Computed values

According to PBEsol, WC-type ZrTe (+2.4% (10-10) biaxial strain) has a near-Fermi-level density of states (DOS, window half-width ≈ 0.2 eV) of 0.127 states/eV per atom, an E_strain of 15.38 meV atom⁻¹ and a direction-averaged in-plane stress σip (positive for tension) of 4.381 GPa.

According to SG4, Cu2HgSnSTe3 (Cm) (under 4.5 GPa pressure) has a near-Fermi-level density of states (DOS, window half-width ≈ 0.2 eV) of 0.054 states/eV per atom.